Q: What does MACE-MPA-0 (machine-learned potential) give for calcium tetraboride (space group Pnma, orthorhombic)?
A: The elastic Debye temperature is 926.6 K.

Task: estimate the PBEsol result for HfIrCoAl (space group F-43m, cubic).
Answer: elastic Debye temperature 345.1 K

Q: What does HSE06 give for AlGaTeSe4 (space group I-4, tetragonal)?
A: The elastic Debye temperature is 217.3 K.

Q: What does PBEsol give for BaCuBiSe3 (space group P21/m)?
A: The elastic Debye temperature is 207.5 K.

Q: What does PET-OMat-S (machine-learned potential) give for TaMn5 (space group Cmmm, orthorhombic)?
A: The elastic Debye temperature is 393.9 K.

Q: What does MACE-MPA-0 (machine-learned potential) give for Mn2Ti3O8 (space group C2/m, monoclinic) (remark: not the ground state)?
A: The elastic Debye temperature is 485.4 K.

Q: What does PET-OMat-S (machine-learned potential) give for Zr3Ni4Si4 (space group Immm, orthorhombic)?
A: The elastic Debye temperature is 533.4 K.

Q: What does PET-OMat-S (machine-learned potential) give for Mg2Ag3PdZn2 (space group Fmmm, orthorhombic)?
A: The elastic Debye temperature is 213.2 K.

Task: estimate the r2SCAN result for ZnGa2SeTe3 (space group P1, triclinic).
Answer: elastic Debye temperature 222.2 K

Q: What does EAM (force field) give for Ag5Au3 (space group Pmm2)?
A: The elastic Debye temperature is 197.8 K.

Q: What does PET-OMAD-S (machine-learned potential) give for Hf3CP (space group Cmcm, orthorhombic)?
A: The elastic Debye temperature is 392.0 K.

Task: estimate the PBEsol result for NbW2Al (space group Immm, orthorhombic).
Answer: elastic Debye temperature 279.5 K